{"compound": "In2Ga3Sb5", "space_group": "P1", "system": "neutral In vacancy (site 1 of 2), 30-atom cell, from the pure elements", "method": "r2SCAN meta-GGA", "remark": "doubtful", "formation energy [eV]": 2.2}
{"compound": "titanium palladium silicide TiPdSi2", "space_group": "Pmn2_1", "method": "rSCAN", "density of electronic states g(E) within roughly 0.2 eV on either side of the Fermi level [states/eV per atom]": 0.399}